Calculated properties

aqueous Si(OH)3-F + OH⁻ reaction (Si-F bond broken), 6 further explicit waters, etchant at 1 mol/L, associative path; LC-ωPBE-D3(BJ)/SMD//B3LYP-D4 (remark: this method missed its lab check; the change with temperature is unreliable); log10 of the Eyring rate constant per bond (s⁻¹) at 80 °C and 1 M etchant: 3.5
amorphous ternary oxide containing indium and zinc in a mole ratio of 1 to 5, H atom (neighbours Zn at 1.79 Å (which has 3 O), Zn at 1.82 Å (3 O), Zn at 2.00 Å (3 O); nearest O at 2.69 and 2.77 Å) at an O vacancy holding one H (charge -1; as H on metal; the missing O was bonded to 1 In and 3 Zn; nearest metals Zn at 1.8 Å, Zn at 2.0 Å, Zn at 2.2 Å, In at 2.7 Å and Zn at 3.0 Å); LAK on r2SCAN geometries (remark: such values missed their lab check, which had only other elements; a learned potential made the glass; it may ionize in a larger cell; metals trap two of the electrons, and in HSE06 such forms are almost never as stable as charge +1; includes a lasting rearrangement of the glass); quadrupolar coupling C_Q(²H): -0.032 MHz; ηQ: 0.19
H_i point defect near the interface of a-Al2O3 on a-Si3N4, 4.6 Å into the amorphous Al2O3 from interface 1, bonded to 1 O at charge +1, bonded to 1 Al at charge -1; TASK (remark: one site in one model; its depth differs with its charge; the same calculation in HSE06 missed its lab check); ε(+1/-1) − E_VBM, a-Si3N4: 0.52 eV
free-standing (011) slab of polar orthorhombic (Pca21) ZrO2 with 8 cation layers, polar axis c, with 3 × (O replaced by NH) on each face per 38 Å² cell; one-shot HSE06 on r2SCAN+rVV10 orbitals and geometries (remark: not checked against measurements; the bare film is only metastable; sensitive to the arrangement of H); ionisation energy change ΔIE from the bare film (bulk band-edge reference, two-face average): -0.89 eV
bilayer of ZrSSe (Se-Zr-S from the bottom) on SnSe2 in AbC AcB stacking, sites lettered from the bottom, anions in capitals, strained to a common lattice; r2SCAN+rVV10 (remark: not checked against measurements); spacing of the atomic planes bounding the van der Waals gap: 3.203 Å; electrostatic potential offset between vacuum plateaus (top minus bottom): 114.7 mV; rigid-layer shear (C) mode frequency: 12.9 cm-1; rigid-layer LBM frequency: 29.8 cm-1; interlayer electron transfer (bottom to top): -0.97 ×10¹² cm⁻²
B-Nb2O5 [C2/c], interstitial Au; DFT-r2SCAN; nearest-neighbour Au–O distance, charge state +5: 1.96 Å; nearest-neighbour Au–O distance, charge state +3: 1.98 Å; nearest-neighbour Au–O distance, charge state +1: 2.00 Å
amorphous mixed oxide of indium, gallium and zinc in the atomic proportions 2:1:2, Ga atom (neighbours O at 1.80, 1.83, 1.86 and 1.89 Å; nearest metal Zn at 3.06 Å), defect-free, quenched sample 7; DFT-r2SCAN (remark: not checked against measurements; a learned potential made the glass); Ga 1s XPS binding energy shift (initial-state approximation) referenced to the mean of all Ga sites in the defect-free film: 0.09 eV
cubic nickel disilicide [Fm-3m, No. 225], migration of the Re interstitial; DFT-r2SCAN (remark: not checked against measurements); Em (3D): 4.94 eV; highest saddle-point energy along the Re diffusion path relative to bulk Re: 6.07 eV
hydroxylated (0001) surface of α-Al2O3 at a bridging OH coverage of 15.3 nm⁻², band of the bend of OH bonded to two Al (2 modes per cell) at the reacting site before the step O-H* + O-Hf(OH)3* → (O)2Hf(OH)2* + H2O (earlier: HfCl4 binds at O-H and loses Cl as HCl, then H2O replaces the grafted group's Cl with OH, releasing HCl (three times)), 1.4 nm² cell; rev-vdW-DF2 (remark: such values missed their lab check in r2SCAN+rVV10); intensity-weighted ⟨ν̃_harm⟩: 970 cm-1
insertion reaction CrO2Cl2 + SiCl2 → CrO2(SiCl3)Cl in the gas phase; ωB97M-V//ωB97X-D3(BJ) (remark: this method missed its lab check on transition metals' reaction enthalpies; a species has a lower, rearranged form); H(products) − H(reactants) at 298 K: -193.2 kJ mol⁻¹; ΔG of reaction at 100 °C and 1 bar: -131.7 kJ mol⁻¹; ΔG of reaction at 200 °C and 1 bar: -114.1 kJ mol⁻¹; ΔG of reaction at 300 °C and 1 bar: -96.5 kJ mol⁻¹; ΔG of reaction at 400 °C and 1 bar: -78.9 kJ mol⁻¹
Al/Ta-codoped Hf0.5Zr0.5O2 in the antipolar Pbca phase, 6.25 cation% Al and 6.25 cation% Ta, clamped to the polar phase's (001) plane at -2% biaxial strain, in its own lowest orientation, one quasi-random Hf14Zr14Al2Ta2O64 cell; r2SCAN+rVV10; average effective coordination number of Al: 5.1; average bond length of Al: 1.953 Å; average effective coordination number of Hf: 6.8; average bond length of Hf: 2.134 Å; average effective coordination number of Zr: 6.7; average bond length of Zr: 2.144 Å
β-silicon nitride, Si-on-N antisite adjacent to Mg substituting for Si (Si_N–Mg_Si), charge -1, C1 symmetry, local vibrational mode: the 3rd highest of 6, mostly of atoms other than the defect's Mg; DFT-r2SCAN (remark: the structure may be metastable in r2SCAN; may lie within the host's longitudinal optical band); proportion of the vibrational mode's kinetic energy carried by an N neighbour 1.92 Å away from the Mg of the defect (greater share of 2 such neighbours): 0.64; kinetic energy distribution (KED) fraction for the more weakly contributing of 2 N atoms located 1.92 Å from the defect Mg: 0.10
layer of atomic N on the Si-terminated tetragonal WSi2(112) surface, 9.7 N atoms/nm²; RPBE on rescaled rev-vdW-DF2 geometries (remark: the same calculation in rev-vdW-DF2 missed its lab check on pure metals; the layer reconstructs the surface, and other reconstructions may be lower; metastable, as a structure with one of the layer's atoms under the surface lies lower); per-N average adsorption energy relative to gaseous NH3 minus 3/2 gaseous H2, negative if exothermic: 0.46 eV
cubic AlOs [Pm-3m, No. 221], Fe diffusion via vacancies, on Os's site, paired with a vacancy of Os; optB86b-vdW on r2SCAN geometries (remark: not checked against measurements); solute–vacancy binding enthalpy at 0 K (positive when the pair is bound): 0.08 eV
Ge–Si oxidation reaction between ClO⁻ and the GeH(SiH3)2–SiH3 molecular cluster model of SiGe in aqueous solution, 3 further explicit waters, etchant at 1 mol/L, multistep oxidation; LC-ωPBE-D3(BJ)/SMD//B3LYP-D4 (remark: this method missed its lab check; the change with temperature is unreliable; only the oxidant's O transfer was searched, and its Cl transfer may be much faster; ωB97M-V's barriers for Ge and SiGe are far above those from measured etch rates); log10 of the Eyring rate constant per bond (s⁻¹) at 80 °C and 1 M etchant: 0.8
titanium on the silicon site near the Si4O5N2/silicon(001) interface, 3.1 Å into the Si from interface 1; DFT-r2SCAN (remark: one site in one model; shallow levels aren't counted); stable charge state throughout the Si band gap: 0.00 e
bare (100)-oriented silicon surface with asymmetric dimers in a primitive (2×2) pattern, F atom (bonded to C; one of 6 alike) of intact adsorbed hexafluoroacetylacetone (enol), coverage 0.85 per nm²; HSE06 ΔSCF on r2SCAN+rVV10 geometries (remark: not checked against measurements); core-level F 1s binding-energy shift relative to F bonded to C in gaseous Hhfac, a mean over 6 such atoms: -1.46 eV
α-quartz SiO2(10-10) with 7.6 vicinal silanols per nm², Cl atom (bonded to Hf; 2.3 Å above the adsorbate-free surface's top heavy atom; one of 3 alike) of intact adsorbed HfCl4, coverage 0.76 per nm²; r2SCAN on r2SCAN+rVV10 geometries; ground-state Bader charge of Cl: -0.58 e; q_Bader(Cl) with the core hole (hole charge included): 0.11 e; adsorbate's uptake of Bader electrons in response to core ionisation (overstates the charge transfer): 0.08; peak-to-peak variation of the initial-state chlorine 2p3/2 shift among like atoms: 0.10 eV
thermal ALD of Pt on Pt(111) from Pt(acac)2, then NH3, doses: 10 Pa for 2 s then 100 Pa for 10 s, with 5 s purges, acac: acetylacetonate; a mean-field microkinetic model on optB88-vdW//rev-vdW-DF2 (worse than guessing on published processes) (remark: this model missed its lab check; the model has no sink for the precursor's carbon, so any that stays limits growth; no growth of Pt, with solid C favoured; that may be false, as this functional puts deposition too far uphill); net growth per cycle of platinum at a deposition temperature of 100 °C: 0.00 atoms/nm²; net growth per cycle of platinum at a deposition temperature of 200 °C: 0.00 atoms/nm²
polar orthorhombic ZrO2 (space group Pca2_1) with 6.25% of the cations replaced by Sr and 6.25% by W, stress-free, one quasi-random Zr28Sr2W2O64 cell, uniform polarization reversal with oxygen crossing the cation planes, through Pbcm; HSE06 on r2SCAN+rVV10 geometries; calculated VBM–CBM gap (at the transition state): 3.91 eV
reactant-side complex (gas-phase ligand exchange, Ga(CH3)2F + Al(CH3)3 → Ga(CH3)3 + Al(CH3)2F), singlet; PBE0-D3(BJ)//ωB97X-D3(BJ) (remark: not checked against measurements); H(298 K) − ΣH(free reactants, 298 K): -57.3 kJ mol⁻¹
Mo3Si [Pm-3n], Zn migration by the interstitial mechanism; DFT-r2SCAN; Bader charge of Zn in the lowest-energy configuration: -0.77 e; Zn magnetic moment in the lowest-energy configuration: 0 μ_B; relaxation volume in the lowest-energy state: 19.4 Å^3; d_min(Zn-Si) in the lowest-energy configuration: 2.08 Å; d_min(Zn-Mo) in the lowest-energy configuration: 2.43 Å
ferroelectric orthorhombic hafnium dioxide, interstitial H adjacent to N substituting for O (H_i–N_O), charge +1, spin 1/2, on the O site with 3 Hf at a mean 2.10 Å, about C1 symmetry, nucleus: Hf with 6 O at 2.05 to 2.20 Å, 1 N at 2.13 Å and 1 H at 2.56 Å, 2.13 Å from the atom with the most spin; DFT-HSE06 (remark: this charge is never the stable one; the electron may be partly the host's own; the isotropic part lacks core polarization); hafnium-177 hyperfine interaction tensor eigenvalue closest to zero: -14.5 MHz; ¹⁷⁷Hf principal hyperfine coupling constant (middle by magnitude): -18.2 MHz; ¹⁷⁷Hf A-tensor eigenvalue of largest magnitude: -19.9 MHz
the reaction Ir(C2H4)2(Cp)* → Ir(cyclo[CCHCHCHCH])(C2H4)2* + H* on Ir(100); harmonic transition-state theory on optB88-vdW//rev-vdW-DF2 (remark: the same calculation in rev-vdW-DF2 missed its lab check on barriers); log10 k_fwd (s⁻¹) at 200 °C: 6.6; log10 k_fwd (s⁻¹) at 300 °C: 7.7; log10 k_fwd (s⁻¹) at 400 °C: 8.4; log10 of the probability of reaction per surface impingement from the gas at 300 °C: 0.0
amorphous ternary oxide containing indium and zinc in a mole ratio of 2 to 1, O atom (bonded to 2 In and 2 Zn at 1.94 to 2.40 Å), defect-free, quenched sample 5; r2SCAN with semicore states (remark: such values missed their lab check; a learned potential made the glass); ¹⁷O quadrupolar coupling constant C_Q: -2.59 MHz
cubic strontium titanium oxide [Pm-3m, No. 221], (110)-oriented surface, cubic perovskite structure, 16.6 Å slab, with a stepped cut in a cell of 5.52 × 7.81 Å; DFT-r2SCAN (remark: in r2SCAN the structure is unstable, or nearly so, even before it's strained; may depend on the slab's thickness; may be a surface state); binding energy of the highest occupied state relative to the vacuum level: 6.45 eV
gaseous Mg(iPr-amd)2, name: bis(N,N'-diisopropylacetamidinato)magnesium; binary-encounter-Bethe (BEB) theory on G0W0 levels//ωB97X-D3(BJ) (remark: not checked against measurements); peak position of the electron-impact ionization cross section: 72 eV
freestanding Ga2O3 membrane with (010) faces and 10 cation layers, taken from the β polymorph (C2/m), indexed on a 12.2 × 3.0 × 5.8 Å cell, at -2% biaxial strain, bare; PBEsol on r2SCAN+rVV10 geometries (remark: not checked against measurements); surface energy (mean of both faces, relative to the equally strained crystal): 1.35 J m-2; energy relative to the bulk β (C2/m) phase without strain: 305.4 meV per cation
clean Si(001)-2×1, strained by +1.5% in its plane, neutral As atom on Si's site, 2.44 nm² cell; r2SCAN+rVV10 (remark: a carrier lies partly on the slab's underside; its k-points omit Γ, so the gap may be too wide; the reference's carrier lies at the surface, so it depends on that one's depth); slab HOMO vs. E_vac with arsenic in the top atomic layer: -5.27 eV; LUMO of the slab with As in the top atomic layer vs. vacuum: -4.81 eV; E_HOMO − E_vac of the slab with As in the second atomic layer: -5.07 eV; lowest empty level of the slab with As in the second atomic layer, with respect to the vacuum level: -4.84 eV
gas-phase abstraction Ru(MeCp)2 + CH3 → Ru(cyclo[C(CH2)CHCHCHCH])(MeCp) + CH4; ωB97X-D3(BJ); entropy of reaction at 298 K and 1 bar: -0.7 J/(mol K); ΔZPE_rxn: 3.2 kJ mol⁻¹
reactant complex of the gas-phase protolysis Co(tmeda)Cl2 + CH3CH(CH3)OH → Co(CH3CH(CH3)O)(tmeda)Cl + HCl, quartet; tmeda: tetramethylethylenediamine; ωB97X-D3(BJ); Co–Cl separation for the bond that undergoes scission in the reaction: 2.29 Å; Mayer bond order of the Co–Cl bond broken in the reaction: 0.74; H–O separation for the bond that undergoes scission in the reaction: 0.97 Å; Mayer bond order of the H–O bond broken in the reaction: 0.91; separation of the cobalt and oxygen atoms between which the reaction forms a bond: 2.31 Å; Mayer bond order of the new Co–O bond made by the reaction: 0.21
wurtzite AlN [P63mc], Co on Al's site, charge +1, spin 5/2, about C3v symmetry; PBEsol on HSE06 geometries; sum of Al atomic spin populations: 0.23 electrons; sum of Co atomic spin populations: 2.91 electrons; sum of N atomic spin populations: 1.85 electrons